Calculated properties

| compound | functional | remark | ΔE for moving the solute from its most stable bulk Mo site to the segregation site (negative = downhill) [eV] |
|---|---|---|---|
| O diffusion along the Σ7 (321)[-111] symmetric tilt grain boundary in bcc Mo | RPBE | the same calculation in r2SCAN missed its lab check | -2.23 |